DFT results

Task: estimate the r2SCAN-D4//ωB97X-D3(BJ) result for H-atom loss on electron ionization of gaseous BH2(CF3) (products: BH(CF3)⁺ + H + 2 e⁻) (remark: not checked against measurements).
Answer: thermodynamic threshold (T = 0 K) 13.38 eV

Task: estimate the CCSD(T)//ωB97X-D3(BJ) result for dissociative ionization of gaseous CoOI2 into CoOI + I⁺ + 2 e⁻ by electron impact (remark: not checked against measurements; includes a large, rough spin-orbit shift; a ground state's spin is unsure).
Answer: thermodynamic threshold (T = 0 K) 10.80 eV

Task: estimate the CCSD(T)//ωB97X-D3(BJ) result for the gas-phase dissociative ionization e⁻ + SiCl3(SH) → SiCl2(SH)⁺ + Cl + 2 e⁻ (remark: not checked against measurements).
Answer: thermodynamic threshold (T = 0 K) 12.00 eV

Task: estimate the B2GP-PLYP-D3(BJ)//ωB97X-D3(BJ) result for the dissociative attachment process e + MoO2(OH) → O + MoO(OH)⁻ in the gas phase (remark: not checked against measurements).
Answer: thermodynamic threshold (T = 0 K) 5.54 eV

Q: What does B2GP-PLYP-D3(BJ)//ωB97X-D3(BJ) give for the gas-phase dissociative electron attachment e⁻ + YMeCl2 → YMeCl⁻ + Cl (remark: not checked against measurements)?
A: The thermodynamic threshold (T = 0 K) is 4.12 eV.

Q: What does ωB97M-V//ωB97X-D3(BJ) give for the gas-phase ion-pair process e⁻ + CH3CO → CO⁺ + CH3⁻ + e⁻ (parent molecule: acetyl radical) (remark: not checked against measurements)?
A: The thermodynamic threshold (T = 0 K) is 14.62 eV.

Q: What does r2SCAN-D4//ωB97X-D3(BJ) give for dissociative ionization of gaseous B(SiH3)Cl2 into B(SiH3)Cl + Cl⁺ + 2 e⁻ by electron impact (remark: not checked against measurements)?
A: The thermodynamic threshold (T = 0 K) is 17.98 eV.

Task: estimate the ωB97M-V//ωB97X-D3(BJ) result for the gas-phase dissociative ionization e⁻ + BMe2(OSiMe3) → BMe(OSiMe3)⁺ + CH3 + 2 e⁻ (remark: not checked against measurements).
Answer: thermodynamic threshold (T = 0 K) 9.31 eV